Calculated properties

Calculations on K3SiCl7 in P4/mbm with r2SCAN yield a conduction-band effective mass of 1.04 m_0.
Calculations on C6H8Cl2N2Ni in P2/c with HSE06 yield a conduction-band effective mass of 2.07 m_0.
With PBEsol, we obtain for GaAlP2 in P3m1 (under biaxial strain of +2% in the (0001) plane) a conduction-band effective mass of 0.15 m_0.
With PBEsol, we obtain for La2NiCdO6 in R3 (R3 atomic arrangement with 43% mixed pairs) a conduction-band effective mass of 1.39 m_0.
Calculations on Ba2I3Br in P-3m1 with PBEsol (remark: doubtful: two programs disagree under PBEsol) yield a conduction-band effective mass of 0.40 m_0.
Calculations on MgCd4S2Se3 in R3m with r2SCAN yield a conduction-band effective mass of 0.14 m_0.
Calculations on MgSc2SnN4 in Pmm2 with TM yield a conduction-band effective mass of 0.18 m_0.
With PBEsol, we obtain for Ag4HgGe2S7 in Cc a conduction-band effective mass of 0.09 m_0.
With vdW-DF-cx, we obtain for SnY4S7 in P-3m1 a conduction-band effective mass of 0.43 m_0.
With rVV10, we obtain for CAsF5N2OSe2 in P21/c (in the unit cell of CAsF5N2OS2) a conduction-band effective mass of 3.04 m_0.
Calculations on KInS2 in C2 with r2SCAN yield a conduction-band effective mass of 0.38 m_0.
Experiment gives unstrained CaO (phase not stated) an electron mass of 0.5 m_e (700 K, Hall mobility). With HLE17, we obtain for rock-salt CaO in Fm-3m (-2.4% biaxial strain in the (110) plane) a conduction-band effective mass of 0.65 m_0.
With rev-vdW-DF2, we obtain for Mo3S2Se4 in Cm (remark: doubtful) a conduction-band effective mass of 0.62 m_0.
Calculations on orthorhombic GeS in Pnma (+1.8% shear strain between [010] and [001]) with LDA (remark: doubtful) yield a conduction-band effective mass of 0.27 m_0.
Calculations on Sc3InGaN5 in Imm2 (-4.5% equibiaxial strain in (001), other strain components zero) with PBEsol yield a conduction-band effective mass of 0.28 m_0.
With r2SCAN, we obtain for Ba4Zr3O10 in I4/mmm a conduction-band effective mass of 0.54 m_0.
With WC, we obtain for B1 aluminium nitride (+1.5% strain along the [001] axis, no transverse cell relaxation) a conduction-band effective mass of 0.39 m_0.
Calculations on SrAl2TiO6 in R32 with optB88-vdW yield a conduction-band effective mass of 1.46 m_0.
Calculations on Ba2AuO2Br in R-3m with vdW-DF yield a conduction-band effective mass of 0.74 m_0.
With LDA, we obtain for C8H6F4 in P-1 (remark: doubtful) a conduction-band effective mass of 2.18 m_0.
With rev-vdW-DF2, we obtain for LuInO3 in Cmc21 a conduction-band effective mass of 0.28 m_0.
Calculations on CsLaSn2O6 in P4/mmm with vdW-DF yield a conduction-band effective mass of 0.18 m_0.
With r²SCAN+rVV10, we obtain for SnC2N2Te2 in P-1 (remark: doubtful) a conduction-band effective mass of 1.04 m_0.
Calculations on PbIn2SnO6 in R-3 with HSE06 yield a conduction-band effective mass of 0.30 m_0.
With PBEsol, we obtain for K2SCl4Br2 in I4/mmm a conduction-band effective mass of 0.40 m_0.
Calculations on Na2H4GaO4Cl in P4/nmm with EV93 yield a conduction-band effective mass of 0.48 m_0.
With AK13, we obtain for antipolar orthorhombic hafnium(IV) oxide a conduction-band effective mass of 1.51 m_0.
With OFR2, we obtain for Be2Cd3SSe4 in I-4m2 (+3% equibiaxial strain in (001), other strain components zero) a conduction-band effective mass of 0.13 m_0.
With TASK, we obtain for CS2 (carbon bisulfide) in P42/mnm (under 2 GPa pressure) a conduction-band effective mass of 1.21 m_0.
Calculations on Al2CuAgO4 in P-6m2 with r2SCAN yield a conduction-band effective mass of 0.78 m_0.
Calculations on CuNbO3 in P21/c with PBEsol yield a conduction-band effective mass of 1.20 m_0.
Calculations on InNiGaF6 in P312 with r²SCAN+rVV10 yield a conduction-band effective mass of 3.45 m_0.